First-principles data

Y2CoRuO6 (space group P21/c) | r2SCAN+U | EFG V_zz (Y): -7.42 ×10²¹ V/m² | Y quadrupolar asymmetry parameter η_Q: 0.23 | EFG V_zz (Co): 10.2 ×10²¹ V/m² | Co quadrupolar asymmetry parameter η_Q: 0.49 | size of the Co NMR quadrupolar coupling C_Q: 103 MHz | highest-frequency Co NQR line: 21.6 MHz